Simulation summary

At the PBEsol on HSE06 geometries level, W$_{Hf}$-H$_{i}$ in monoclinic hafnia (P2$_{1}$/c) (charge 0, spin 1/2, about C1 symmetry, nucleus: Hf with 7 O at 2.06 to 2.25 Å, 3.5 Å from the atom with the most spin) (remark: hardly checked against measurements for such a metal; the isotropic part lacks core polarization) shows a Hf-177 isotropic HFCC of 11.0 MHz and a ¹⁷⁷Hf dipolar HFC A$_{dip}$ (A∥ = A$_{iso}$ + 2A_dip) of -0.28 MHz.